La2SnSe4 (space group C2/m) by PBEsol → hole effective mass mh* harmonically averaged over directions 0.830 mₑ, modulus of rigidity (Hill average) 16.05 GPa, Hill-averaged Young's modulus 42.20 GPa, Poisson's ratio νH in the Hill approximation 0.314, longitudinal sound speed in the polycrystalline material 3.325 km/s
CsAgCdSe2 (space group Cmme) by TASK → hole effective mass mh* harmonically averaged over directions 0.928 mₑ
K2PdH2 (space group I4/mmm) by r2SCAN → hole effective mass mh* harmonically averaged over directions 1.125 mₑ
La5NaS8 (space group I-4) by TASK (remark: doubtful) → hole effective mass mh* harmonically averaged over directions 0.755 mₑ
SiCN2 (space group Pmn21) by PBEsol → hole effective mass mh* harmonically averaged over directions 0.544 mₑ, modulus of rigidity (Hill average) 140.0 GPa, Hill-averaged Young's modulus 341.6 GPa, maximum zone-centre phonon frequency ω_max of the modelled cell 1159 cm^-1, mixing enthalpy with respect to Pnnm CN and Pnnm SiN 251.6 meV atom⁻¹, Poisson's ratio νH in the Hill approximation 0.220
CsAgTe (space group P63/mmc) by PBEsol → hole effective mass mh* harmonically averaged over directions 0.128 mₑ, modulus of rigidity (Hill average) 15.07 GPa, Hill-averaged Young's modulus 38.10 GPa, elastic stiffness constant C11 64.96 GPa, elastic stiffness constant C12 29.68 GPa
NaAg3HfS4 (space group P-43m) by mBJ → hole effective mass mh* harmonically averaged over directions 0.989 mₑ
BaCa2SrNb2O9 (space group P-3m1) by r2SCAN (remark: doubtful) → hole effective mass mh* harmonically averaged over directions 1.979 mₑ
Sc5GaN6 (space group Pmmm) by TASK → hole effective mass mh* harmonically averaged over directions 0.398 mₑ
Pb3ZnSe4 (space group P4/mmm) by r2SCAN (remark: doubtful: the gap is so narrow that the bands may be inverted) → hole effective mass mh* harmonically averaged over directions 0.133 mₑ
SrPbAlNbO6 (space group F-43m) by r2SCAN → hole effective mass mh* harmonically averaged over directions 0.957 mₑ
NaSr2LaSe4 (space group P2/m) by r2SCAN → hole effective mass mh* harmonically averaged over directions 0.714 mₑ
Mg4HgSeTe4 (space group I-4) by r2SCAN → hole effective mass mh* harmonically averaged over directions 0.499 mₑ
KAlS2 (space group I-4m2) by PBEsol → hole effective mass mh* harmonically averaged over directions 1.076 mₑ, modulus of rigidity (Hill average) 23.61 GPa, Hill-averaged Young's modulus 60.02 GPa, elastic stiffness constant C11 112.8 GPa, elastic stiffness constant C12 4.38 GPa
CsNO2 (space group Amm2) by PBEsol (remark: doubtful) → hole effective mass mh* harmonically averaged over directions 2.438 mₑ
Cs3PO2S2 (space group Imm2) by r2SCAN (remark: doubtful) → hole effective mass mh* harmonically averaged over directions 1.685 mₑ
SrMgTi2O6 (space group Fm-3m) by LMBJ (remark: doubtful) → hole effective mass mh* harmonically averaged over directions 1.451 mₑ
Rb4HgP2 (space group R-3m) by r2SCAN → hole effective mass mh* harmonically averaged over directions 2.051 mₑ
Cd2SnSe4 (space group I-42m) by PBEsol → hole effective mass mh* harmonically averaged over directions 0.252 mₑ, modulus of rigidity (Hill average) 12.60 GPa, Hill-averaged Young's modulus 32.46 GPa, elastic stiffness constant C11 35.28 GPa, elastic stiffness constant C12 15.35 GPa, elastic stiffness constant C13 23.51 GPa
SnTl2Se2O8 (space group R-3m) by r2SCAN (remark: doubtful: two programs disagree under PBEsol) → hole effective mass mh* harmonically averaged over directions 2.282 mₑ
Y3LuO6 (space group P3m1) by PBEsol → hole effective mass mh* harmonically averaged over directions 0.914 mₑ, modulus of rigidity (Hill average) 49.75 GPa, Hill-averaged Young's modulus 134.7 GPa, elastic stiffness constant C11 261.7 GPa, elastic stiffness constant C12 152.4 GPa
RbNaTiO3 (space group Cmcm) by r2SCAN (remark: doubtful) → hole effective mass mh* harmonically averaged over directions 2.331 mₑ
kesterite Ag2ZnSiS4 by mBEEF → hole effective mass mh* harmonically averaged over directions 1.056 mₑ
Cs2KInBr2Cl2 (space group P2/m) by r2SCAN (remark: doubtful) → hole effective mass mh* harmonically averaged over directions 1.398 mₑ
MgCd3S2Te2 (space group P3m1) by SCAN → hole effective mass mh* harmonically averaged over directions 0.308 mₑ
BeGaAlSe4 (space group I-4) by r2SCAN → hole effective mass mh* harmonically averaged over directions 0.447 mₑ
MgY2SiO6 (space group R-3) by MGGAC (remark: doubtful) → hole effective mass mh* harmonically averaged over directions 1.988 mₑ
titanium orthosilicate (TiSiO4) (space group I-4m2) by r2SCAN (remark: doubtful) → hole effective mass mh* harmonically averaged over directions 3.606 mₑ
Ac4N2SeO2 (space group C2/m) by AM05 → hole effective mass mh* harmonically averaged over directions 0.714 mₑ
MgHg2Zn2Se5 (space group I-4m2) by PBEsol → hole effective mass mh* harmonically averaged over directions 0.114 mₑ, modulus of rigidity (Hill average) 18.33 GPa, Hill-averaged Young's modulus 49.53 GPa, elastic stiffness constant C11 86.17 GPa, elastic stiffness constant C12 32.07 GPa
LiMgInO3 (space group Imm2) by r²SCAN+rVV10 (remark: doubtful) → hole effective mass mh* harmonically averaged over directions 1.159 mₑ
SrFe2O6 (space group P-31m) by LDA+U (remark: not the ground state; doubtful) → hole effective mass mh* harmonically averaged over directions 3.641 mₑ